DFT results

Within r2SCAN ΔSCF on HSE06 geometries, an O atom (bonded to 2 Si at 1.62 to 1.64 Å with an angle of 135°; 3.7 Å from the defect's centre; 0.2 Å into the amorphous SiO2 from the interface) at interstitial H (charge +1; 1.7 Å into the Si from the interface) in a stack of SiO2 on Si(110) (remark: atoms' shifts narrowly missed their lab check; one small model of the interface) is found to have a core-level O 1s binding-energy shift (relative to the same atom without the defect) of 0.59 eV.
An O atom (bonded to 3 Pd of the surface) of reacted O3 (split into O2 (on Pd) and O (on Pd)) on pristine palladium (111) substrate (surface coverage 0.95 nm⁻²) was studied in r2SCAN ΔSCF on r2SCAN+rVV10 geometries (remark: not checked against measurements; other products may be lower), where its core-level O 1s binding-energy shift (relative to O bonded to O in gaseous O3, after adding the adsorbate-free surface's work function) equals -7.06 eV, its initial-state part of the O 1s shift (relative to O bonded to O in gaseous O3, after adding the adsorbate-free surface's work function) equals -1.35 eV and its final-state (screening) part of the O 1s shift (relative to O bonded to O in gaseous O3, after adding the adsorbate-free surface's work function) equals -5.71 eV.
Within r2SCAN ΔSCF, an O atom (neighbours Ga at 1.83 Å (which has 4 O), Zn at 1.92 Å (4 O), In at 2.12 Å (5 O); 2.49 Å from the defect) at an O vacancy with one H 2.4 Å away (charge -1; as H on metal; the missing O was bonded to 1 In, 1 Ga and 2 Zn; the metals nearest to the vacant site are In at 1.7 Å, In at 1.9 Å, Ga at 2.5 Å, In at 2.5 Å and In at 3.4 Å) in amorphous InGaZnO_x (In/Ga/Zn molar ratio 3/2/1) (remark: not checked against measurements; a learned potential made the glass; it may ionize in a larger cell; metals trap two of the electrons, and in HSE06 such forms are almost never as stable as charge +1; without the cell's charged background, about 0.2 eV higher per unit of positive charge) is found to have a core-level O 1s binding-energy shift (relative to its element's mean in the defect-free film) of -0.52 eV.
An O atom (of a hydroxyl; neighbours Ga at 1.88 Å (which has 5 O), Ga at 1.95 Å (4 O); H at 0.993 Å; 0.99 Å from the defect) at an O vacancy with two H 4.0 and 5.8 Å away (charge +2; as one H on metal and a hydroxyl; the missing O was bonded to 3 Ga; the metals nearest to the vacant site are Ga at 2.1 Å, Ga at 2.2 Å, Ga at 2.6 Å, Ga at 2.8 Å and Ga at 3.0 Å) in amorphous oxide of In and Ga in the atomic ratio 1:5 was studied in r2SCAN ΔSCF (remark: a learned potential made the glass; includes a lasting rearrangement of the glass; without the cell's charged background, about 0.2 eV higher per unit of positive charge), where its core-level O 1s binding-energy shift (relative to its element's mean in the defect-free film) equals 0.94 eV.
Within LAK ΔSCF on r2SCAN geometries, an O atom (neighbours Ga at 1.85 Å (which has 4 O), Ga at 1.87 Å (4 O), In at 2.12 Å (5 O); 2.42 Å from the defect) at an O vacancy (charge +2; the missing O was bonded to 2 In and 1 Ga; nearest metals Ga at 2.1 Å, In at 2.2 Å, In at 2.3 Å, In at 3.2 Å and Zn at 3.3 Å) in amorphous InGaZnO_x (In/Ga/Zn molar ratio 3/1/1) (remark: not checked against measurements; a learned potential made the glass; includes a lasting rearrangement of the glass; without the cell's charged background, about 0.2 eV higher per unit of positive charge) is found to have a core-level O 1s binding-energy shift (relative to its element's mean in the defect-free film) of 0.66 eV.
An O atom (neighbours Zn at 1.93 Å (which has 4 O), Zn at 2.04 Å (5 O), Zn at 2.05 Å (5 O), Zn at 2.14 Å (5 O); 2.7 Å from the defect) at interstitial H (charge -1; as H on metal; nearest metals Zn at 1.6 Å, Zn at 1.8 Å, Zn at 2.7 Å, Zn at 3.0 Å and Ga at 3.1 Å) in amorphous InGaZnO_x (In/Ga/Zn molar ratio 1/1/4) was studied in r2SCAN ΔSCF (remark: not checked against measurements; a learned potential made the glass; usually not the lowest form at this charge; without the cell's charged background, about 0.2 eV higher per unit of positive charge), where its core-level O 1s binding-energy shift (relative to its element's mean in the defect-free film) equals -1.17 eV.
The (Hf_{Al}–Ga_{Al}) defect complex in alpha-Al2O3 (R-3c, no. 167) (charge -1, atom: O with 2 Al at 1.77 to 1.78 Å and 1 Hf at 2.03 Å, 2.0 Å from the defect) was studied in PBEsol ΔSCF on r2SCAN geometries (remark: such values missed their lab check), where its core-level O 1s binding-energy shift (relative to the perfect crystal) equals -1.53 eV.
Within HSE06 ΔSCF on r2SCAN geometries, a hydroxyl's O at an O vacancy holding two H (charge +2) in amorphous InGaZnO_x (In/Ga/Zn molar ratio 3/1/2) (remark: a learned potential made the glass; without the cell's charged background, about 0.2 eV higher per unit of positive charge; some sites include a lasting rearrangement of the glass) is found to have a core-level O 1s binding-energy shift (relative to its element's mean in the defect-free film, mean over 7 sites) of 1.48 eV, a core-level O 1s binding-energy shift (relative to its element's mean in the defect-free film, lowest of 7 sites) of 1.20 eV and a core-level O 1s binding-energy shift (relative to its element's mean in the defect-free film, highest of 7 sites) of 2.17 eV.
Within HSE06 ΔSCF on r2SCAN+rVV10 geometries, an O atom (bonded to C and Al) of intact adsorbed Al(OEt)3 on hydroxylated α-cristobalite SiO2(101) (single silanols, 4.9 OH/nm²) (surface coverage 0.61 nm⁻²) (remark: not checked against measurements) is found to have a core-level O 1s binding-energy shift (relative to O bonded to C and Al in gaseous Al(OEt)3) of -0.65 eV.
An O atom (neighbours Zn at 1.90 Å (which has 4 O), Zn at 1.97 Å (4 O), In at 2.11 Å (6 O)) in amorphous In-Ga-Zn oxide (In:Ga:Zn = 1:3:6) (defect-free, quenched sample 8) was studied in HSE06 ΔSCF on r2SCAN geometries (remark: not checked against measurements; a learned potential made the glass), where its core-level O 1s binding-energy shift (relative to its element's mean in the defect-free film) equals -1.07 eV.
Within r2SCAN ΔSCF, an O atom (neighbours Ga at 1.86 Å (which has 5 O), Ga at 1.89 Å (5 O), In at 2.11 Å (5 O)) in amorphous InGaZnO_x (In/Ga/Zn molar ratio 1/4/1) (defect-free, melt-quenched sample 7) (remark: not checked against measurements; a learned potential made the glass) is found to have a core-level O 1s binding-energy shift (relative to its element's mean in the defect-free film) of -0.27 eV.
Within HSE06 ΔSCF, an O atom (bonded to 2 Al at 1.82 to 1.88 Å and 1 Ge at 1.86 Å; 2.0 Å from the defect's centre; 1.7 Å into the amorphous Al2O3 from the interface) at a Ge dangling bond (backed by three Ge) with added F (charge 0; 0.1 Å into the amorphous Al2O3 from the interface) in a stack of Al2O3/Ge(001) (remark: atoms' shifts narrowly missed their lab check; one small model of the interface; includes a wider rearrangement of the stack) is found to have a core-level O 1s binding-energy shift (relative to the mean line inside the amorphous Al2O3 without the defect) of -0.11 eV.